DFT results

According to r2SCAN, an O atom (bonded to 2 In and 1 Ga; 3.36 Å from the defect) at interstitial H (charge -1; as a hydroxyl; nearest metals Zn at 2.4 Å, In at 2.6 Å, In at 2.6 Å, Zn at 2.8 Å and In at 3.2 Å) in InGaZnO4 in the amorphous phase (remark: such values missed their lab check; a learned potential made the glass; it may ionize in a larger cell; metals trap two of the electrons, and in HSE06 such forms are almost never as stable as charge +1; includes a lasting rearrangement of the glass) has a quadrupole coupling C_Q of ¹⁷O of 4.19 MHz and a field-gradient asymmetry η of 0.67.